r2SCAN-D4/SMD//B3LYP-D4 gives H$_{2}$PO$_{4}$⁻-induced splitting of Al(OH)$_{2}$(H$_{2}$O)-OAl(OH)$_{2}$(H$_{2}$O) (Al$_{2}$O$_{3}$ model cluster) at its Al–O bond under aqueous conditions (3 addl. explicit H2O, 1 M etchant, alt. path (not lowest found), ligand association at the metal first) (remark: this method missed its lab check; the metal has fewer neighbors than in many solids, so may react far more easily than its film; the metal may hold too few waters; ωB97M-V's barriers on metals are below measured ones; forms with a further bridge, which can be much lower, were left out) a free energy of activation ΔG$_{act}$ (25 °C, max. rise from reactants or any prior minimum) of 38.5 kJ mol⁻¹. PBE0-D3(BJ)//ωB97X-D3(BJ) gives the gas-phase dissociative ionization e⁻ + Zr(MeCp)2(OMe) → Zr(MeCp)2⁺ + OCH3 + 2 e⁻ (remark: not checked against measurements) a thermochemical threshold at 0 K of 9.62 eV. DFT-PBEsol predicts that the band of the N-H stretch of hydrogen-bonded NH bonded to two Si (the higher in wavenumber of 2 such; one mode per cell) at the reacting site after the step N-H* + SiH2I2 → N-SiH2I* + HI on β-Si$_{3}$N$_{4}$(0001) with 6.0 NH$_{2}$/nm² and 6.0 NH/nm² (1.5 nm² surface cell) (remark: not checked against measurements; the product may have lower forms) has an integrated IR absorption intensity per cell, polarised along the surface normal of 39 km/mol. LAK on r2SCAN geometries predicts that an O atom (bonded to 2 Ga and 1 Zn; 2.49 Å from the defect) at an O vacancy (charge +2; the missing O was bonded to 2 Ga and 2 Zn; nearest metals Zn at 2.1 Å, Ga at 2.3 Å, Ga at 2.4 Å, Zn at 2.4 Å and Ga at 2.9 Å) in a-InGaZnO$_{4}$ at a low density of 5.53 g/cm³ (remark: such values missed their lab check; a learned potential made the glass) has a nuclear quadrupole coupling constant C_Q of ¹⁷O of 5.35 MHz. rev-vdW-DF2 predicts that 4L WS$_{2}$ in the AbA/CaC/AcA/CbC configuration (site letters run upward through the stack, cations lowercase and anions uppercase) (remark: not checked against measurements) has a valence band edge E$_{v}$ relative to the vacuum above the top surface of -5.436 eV and an E$_{CBM}$ w.r.t. the vacuum above the top surface of -4.319 eV. HSE06 on r2SCAN geometries gives an O atom (bonded to 4 In; 3.04 Å from the defect) at interstitial H (charge +1; as a hydroxyl; nearest metals Ga at 2.5 Å, Ga at 2.5 Å, In at 2.6 Å, Ga at 2.7 Å and In at 3.1 Å) in amorphous InGaZnO_x (In/Ga/Zn molar ratio 2/2/1) (remark: such values missed their lab check; a learned potential made the glass) a nuclear quadrupole coupling constant C_Q of ¹⁷O of -2.04 MHz. DFT (r2SCAN) gives 3C-SiC (space group F-43m) doped with 3.0×10²¹ cm⁻³ P occupying 6.25% of the C sites (periodic dopants in charge state q = 0, undoped lattice parameters from r2SCAN, w/o SOC) (remark: not checked against measurements) a free-electron density normalized to the dopant density (n/N$_{dop}$) of 1. binary-encounter-Bethe (BEB) theory on Hartree-Fock orbitals with an ωB97M-V threshold gives gaseous 4-ClC6H4NH2 (name: 4-chloroaniline) (remark: not checked against measurements) a k$_{iz}$ (Maxwellian, T$_{e}$ = 2 eV) of 7.2e-16 m³/s, a k$_{iz}$ (Maxwellian, T$_{e}$ = 3 eV) of 4.6e-15 m³/s, a k$_{iz}$ (Maxwellian, T$_{e}$ = 5 eV) of 2.5e-14 m³/s and a k$_{iz}$ (Maxwellian, T$_{e}$ = 10 eV) of 1.2e-13 m³/s.